Simulation summary

## lacunar spinel GaNb₄S₈, r2SCAN structure
PBEsol results
G/A (ballistic) across (001): 0.180 ×10¹⁵ S/m²
G/A (ballistic) across (110): 0.169 ×10¹⁵ S/m²
G/A (ballistic) across (111): 0.164 ×10¹⁵ S/m²